Calculated properties

Na2Pb(OH)6 (space group R-3) was studied in r²SCAN+rVV10, where its E_form equals -1.27 eV per atom.
Li2Mg3PuO6 (space group C2/m) was studied in DFT (r2SCAN), where its E_form equals -2.81 eV per atom.
Ba2MnPuSe5 (space group Cmc21) was studied in r²SCAN+rVV10, where its E_form equals -1.84 eV per atom.
Within r²SCAN+U, MnTa3(PO4)6 (space group P1) is found to have an E_form of -2.72 eV per atom.
Within DFT (r2SCAN), Pt5AgP2 (space group Immm) is found to have an E_form of -0.30 eV per atom.
CaNiSi2 (space group R-3m) was studied in DFT (r2SCAN), where its E_form equals -0.60 eV per atom.
V5MoCr6 (space group Cmmm) was studied in DFT (r2SCAN), where its E_form equals 0.03 eV per atom.
Within DFT (r2SCAN), Ni2AuAl (space group P4/mmm) is found to have an E_form of -0.36 eV per atom.
MnCr2VO8 (space group Cmmm) was studied in r²SCAN+U, where its E_form equals -2.12 eV per atom.
Within r²SCAN+rVV10, LiTlRuBr6 (space group P312) is found to have an E_form of -0.77 eV per atom.
Within r²SCAN+rVV10, Ba6RhP2Cl3 (space group C2/m) is found to have an E_form of -1.76 eV per atom.
Ac2GeTe (space group R-3m) was studied in r²SCAN+rVV10, where its E_form equals -1.45 eV per atom.